Calculated properties

At the LDA level, PbSiGe6 in I-4 (+3% biaxial strain in the (001) plane) shows a volume of 23.9 Å³ per atom.
At the PBEsol level, Fr<sub>2</sub>Cs<sub>3</sub>HBr<sub>4</sub> in Cm (remark: doubtful) shows a direction-averaged hole mass m<sub>h</sub> (harmonic mean) of 2.363 m0.
At the HSE06 level, the Mg-Cu-In compound Mg<sub>3</sub>Cu<sub>2</sub>In in P4/mmm shows a formation energy from the elements of -0.11 eV/atom.
According to WC, VWIrPt in Pmmm (on the lattice of VWIrNi) has an electronic density of states near the Fermi level (within about 0.2 eV) of 0.496 states/eV per atom and an avg. Fermi velocity v<sub>F</sub> of 6.144 10⁵ m/s.
According to PET-OMat-S (machine-learned potential), lanthanum nickel telluride (La<sub>2</sub>NiTe) in R-3m has an elastic constant C<sub>44</sub> of 12.15 GPa, a ν (Hill average) of 0.379, a polycrystalline longitudinal sound velocity of 3.216 km/s, an isotropic aggregate V<sub>S</sub> of 1.420 km/s and a Debye characteristic temperature from elastic data of 153.8 K.
According to r²SCAN, ferroelectric LiNbO<sub>3</sub> in R3c (+1% biaxial strain parallel to (0001)) has an energy difference ΔE with respect to the unstrained lattice of 1.477 meV atom⁻¹ and an average in-plane stress (σ<sub>xx</sub> + σ<sub>yy</sub>)/2 (tensile > 0) of 2.197 GPa.
At the r²SCAN+D3(BJ) level, Rb<sub>2</sub>CaBrClI<sub>2</sub> in Immm shows a formation energy from the elements of -2.26 eV/atom.
At the PBEsol level, ordered WIn<sub>0.5</sub>Ga<sub>0.5</sub>O<sub>4</sub> in Imm2 (remark: without LO-TO splitting) shows an ω<sub>max</sub>(Γ) of 761 1/cm.